First-principles data

## reaction Ru(EtCp)2* → Ru(EtCp)* + (EtCp)* on Al-terminated RuAl(100) precovered with 1.2 (EtCp) per nm², lateral cell area: 1.61 nm²
optB88-vdW//rev-vdW-DF2 results
remark: the same calculation in rev-vdW-DF2 missed its lab check on clean surfaces' barriers; the barrier may be too high, as the path starts above the reactants' lowest state; the layer rearranges into a higher form than its reference, and a lower one may exist; the search may have missed a lower arrangement of the layer; the saddle is mainly another motion than the bond's breaking
forward activation barrier from the adsorbed reactant: 2.48 eV
transition-state energy referenced to the vapor-phase reactant: 1.33 eV

## reaction Co(CH2CHCH2)(CO)3* → Co(CH2CHCH2)(CO)2* + CO* on Si-terminated CoSi2(111) precovered with 6.1 CH2CHCH2 per nm², lateral cell area: 1.49 nm²
RPBE//rev-vdW-DF2 results
remark: the surface itself rearranges; a lower path may have been missed; the reactant is unbound in this method, so this means little
forward activation barrier from the adsorbed reactant: 0.74 eV

## elementary step TiI4* → TiI3* + I* on the Al-terminated (110) surface of Al3Ti at a preadsorbed Al coverage of 17.1 nm⁻², lateral cell area: 1.4 nm²
RPBE//rev-vdW-DF2 results
remark: an adsorbed state may be short-lived; it may split as it lands; the saddle has no imaginary mode on a rigid slab
forward activation barrier from the adsorbed reactant: 0.02 eV

## the reaction Si2Cl6* → 2 SiCl3* on Si-terminated tetragonal MoSi2(112) precovered with 6.5 Cl per nm², 1.24 nm² cell
rev-vdW-DF2 results
remark: this method missed its lab check on clean surfaces' barriers; the surface itself rearranges; the layer rearranges into a higher form than its reference, and a lower one may exist; may include a further rebuilding of the surface; a lower path, on which other bonds change too, may exist
forward activation barrier from the adsorbed reactant: 3.49 eV
transition-state energy referenced to the vapor-phase reactant: 2.98 eV